Calculated properties

Formula	Space group	System	Functional	Remark	Result
monoclinic hafnium oxide	-	pair made of a Ca substitutional on Hf and a vacant O site (Ca_Hf–Va_O), charge -2, on the O site with 3 Hf at 2.04 to 2.14 Å, atom: Ca with 6 O at 2.20 to 2.46 Å, part of the defect	HSE06 ΔSCF on r2SCAN geometries	such values missed their lab check, which had only other elements	core-level Ca 2p binding-energy shift (relative to Ca on Hf's site at charge -2) -0.23 eV
alpha-Al2O3	R-3c	Ca on Al's site next to a vacancy of Al, charge -2, atom: Ca with 7 O at 2.12 to 2.89 Å, part of the defect	PBEsol ΔSCF on r2SCAN geometries	such values missed their lab check, which had only other elements	core-level Ca 2p binding-energy shift (relative to Ca on Al's site at charge -1) 0.61 eV